Simulation summary

Formula & Space group & Case & Theory & Remark & Result & expt. \\
\hline
ThCr2Si2-type YIr2Si2 & - & - & DFT-LDA & - & E_form -1.14 eV/atom & - \\
Ta2NbN3 (tantalum niobium nitride) & P3 & point defect Bi_Nb (3-fold site), 1 in 6 & PET-OMat-S (machine-learned potential) & - & substitutional energy 5.09 eV & - \\
YInTe2Cl2 & Pc & - & PET-OMat-S+D3(BJ) (machine-learned potential) & - & volume 33.2 Å^3/atom & - \\
ZB GaAs & - & (1 1 0) surface plane, 4.0 Å film & HSE03 & - & calculated direct band gap 2.263 eV & bulk GaAs (zincblende, F-43m): band gap 1.4 eV \\
WMoSTeSe2 & Pm & - & PBE+D3(BJ) & - & density 8.079 g/cm3; mean nearest-neighbour distance 2.520 Å; a-axis lattice constant 5.690 Å; lattice parameter b 3.300 Å; lattice constant c 13.08 Å; lattice angle β of the conventional cell 90.68 degrees & - \\
Pt-Ru-Ga-Al compound PtRu2GaAl2 & Cmmm & (1 0 0) surface plane, 6.4 Å film & r2SCAN+rVV10+SOC & doubtful: it includes the strain energy of another functional's geometry & surface energy per unit area 2.47 J/m2 & - \\
rock-salt NaBr & Fm-3m & (110) surface, 6.4 Å film & SCAN & doubtful: it includes the strain energy of another functional's geometry & surface energy per unit area 0.35 J/m2 & NaBr (Fm-3m): surface energy 0.178 J/m² ((001) face, extrapolated to 0 K, cleavage or contact angle) \\
scotlandite (PbSO3) & - & (0 1 0) surface plane, 5.3 Å film & HSE06@PBE & - & calculated direct band gap 4.518 eV & - \\